DFT results

Calculations on a Mn–Be defect pair (Mn_Ga–Be_i) in α-GaN (charge +2, spin 2, about Cs symmetry, nucleus: Ga with 4 N at 1.94 to 1.98 Å, 3.15 Å from the atom with the most spin, mean of 2 alike) with HSE (remark: the isotropic part lacks core polarization) yield a principal ⁶⁹Ga hyperfine value (smallest in size) of 8.29 MHz, a principal ⁶⁹Ga hyperfine value (middle in size) of 8.58 MHz and a principal ⁶⁹Ga hyperfine value (largest in size) of 10.3 MHz. Calculations on Tc on Ga's site in β-Ga2O3 in C2/m (charge +1, spin 3/2, on the Ga site with 6 O at a mean 2.00 Å, about Cs symmetry, nucleus: Ga with 4 O at 1.82 to 1.86 Å, 3.38 Å from the atom with the most spin, mean of 2 alike, the lower in isotropic coupling's size of 2 such) with HSE (remark: the isotropic part lacks core polarization) yield a principal ⁶⁹Ga hyperfine value (smallest in size) of 8.99 MHz, a principal ⁶⁹Ga hyperfine value (middle in size) of 9.19 MHz and a principal ⁶⁹Ga hyperfine value (largest in size) of 12.3 MHz.